Simulation summary

| crystal | space group | functional | result |
|---|---|---|---|
| Nb$_{2}$VN$_{3}$ | I4/mmm | LAK | density of states within about 0.2 eV of the Fermi energy 0.372 states/eV per atom; spin polarization near the Fermi level 3.98 %; maximum atom-resolved spin moment 1.892 Bohr magnetons |
| CoAlGe | Imma | r2SCAN | density of states within about 0.4 eV of the Fermi energy 0.602 states/eV per atom; E − E(P4/nmm ordering) -23.10 meV/atom |